Relaxed structures from a DFT study of the recoil ejection of F from the surface of initially bare monoclinic HfO2(-111), then modified (added HF: 0.8 per nm²)

They can include metastable forms, forms that only their symmetry keeps from distorting, and reference structures, such as a clean host or a free molecule. Many lattices were held, and may come from another functional. Learned potentials proposed many of the starting structures, and made any amorphous part.

A slab (1 F, 1 H, 36 Hf and 72 O atoms), relaxed in r2SCAN with the first 36 atoms held:
110
Lattice="11.8704 0 0 -4.9449 11.0328 0 0 0 23.6" pbc="T T F"
O 7.925 3.174 2
O 2.319 6.852 2
O -3.286 10.529 2
O 10.59 0.415 2.448
O 4.985 4.093 2.448
O -0.62 7.771 2.448
O 4.385 0.5 2.553
O -1.22 4.177 2.553
O 5.045 7.855 2.553
O 8.164 0.628 2.949
Hf 9.442 2.306 2.904
O 2.559 4.306 2.949
Hf 3.837 5.984 2.904
O -3.046 7.983 2.949
Hf -1.768 9.662 2.904
O 1.771 1.988 3.135
O 8.036 5.665 3.135
O 2.431 9.343 3.135
Hf 3.791 2.556 3.16
Hf -1.815 6.234 3.16
Hf 4.451 9.911 3.16
Hf 6.25 0.095 3.445
Hf 0.579 0.316 3.425
Hf 0.645 3.773 3.445
Hf 6.844 3.994 3.425
Hf 6.91 7.45 3.445
Hf 1.239 7.671 3.425
O 5.826 2.099 3.943
O 0.221 5.776 3.943
O 6.486 9.454 3.943
O -0.571 2.208 4.154
O 5.695 5.886 4.154
O 0.089 9.564 4.154
O 8.513 3.061 4.492
O 2.908 6.738 4.492
O -2.697 10.416 4.492
O 3.738 2.892 5.123
O -1.863 6.569 5.122
O 4.391 10.255 5.128
O 6.641 0.178 5.498
O 1.034 3.852 5.495
O 7.296 7.54 5.487
O 0.234 0.278 5.73
O 6.481 3.94 5.727
O 0.893 7.626 5.729
Hf 5.506 2.02 6.038
Hf -0.117 5.697 6.022
Hf 6.136 9.392 6.014
O 4.222 0.426 6.181
O -1.386 4.107 6.204
O 4.875 7.788 6.181
Hf -0.311 2.257 6.304
Hf 5.979 5.924 6.259
Hf 0.379 9.6 6.269
O 9.639 1.672 6.546
Hf 8.522 3.522 6.485
Hf 2.94 7.227 6.497
Hf -2.659 10.883 6.465
O 4.045 5.349 6.58
O -1.563 9.03 6.569
Hf 2.779 3.767 6.714
Hf -2.837 7.437 6.718
Hf 8.36 0.105 6.773
O 8.027 5.517 7.013
O 1.761 1.831 7.054
O 2.428 9.198 7.051
O 7.229 1.93 7.288
O 1.616 5.599 7.263
O -3.981 9.289 7.253
O 4.475 2.843 7.616
O -1.077 6.573 7.615
O 5.177 10.246 7.616
O 6.027 6.456 8.247
O -0.254 2.696 8.335
O 0.411 10.094 8.274
O 8.889 3.573 8.56
O 3.221 7.233 8.604
O -2.373 10.953 8.58
O 2.417 3.676 8.807
O -3.163 7.376 8.79
O 8.017 0.018 8.861
Hf 1.474 1.724 9.193
Hf 7.667 5.477 9.282
Hf 1.982 5.666 9.309
Hf 2.098 9.148 9.334
Hf -3.572 9.362 9.299
O 6.444 3.831 9.374
Hf 7.667 2.06 9.477
Hf 4.477 3.24 9.565
Hf -1.113 6.913 9.57
O 0.892 7.46 9.616
Hf 5.174 10.543 9.572
O 0.292 0.115 9.66
Hf 5.081 7.147 9.84
O 6.407 8.805 9.817
O 5.72 1.527 9.91
Hf -1.391 3.48 9.889
O 0.079 5.105 9.851
Hf -0.485 10.848 9.861
O 9.732 1.47 9.964
O 3.868 5.269 10.183
O -2.331 5.425 10.236
O -1.711 8.981 10.177
O 3.251 1.689 10.267
O 3.954 9.01 10.292
O 6.584 6.228 10.735
F 0.359 2.604 10.791
O 1.005 9.961 10.756
O 8.527 3.121 11.139
H 8.093 3.851 11.603
